DFT results

When the Be-doped Ag Σ5(310) grain boundary is calculated with VASP (PBEsol), the boundary energy is 0.099 J/m², the work of separation is 2.25 J/m², the segregation energy of the least bound solute is -0.874 eV and the boundary expansion is 0.560 Å. When the Σ = 5 (310) CSL boundary in Cu with C and Sc segregants is calculated with DFT-PBE, the boundary energy is -0.784 J/m², the segregation energy is -1.08 eV per solute, the segregation energy of the least bound solute is -0.713 eV and the boundary expansion is 1.18 Å.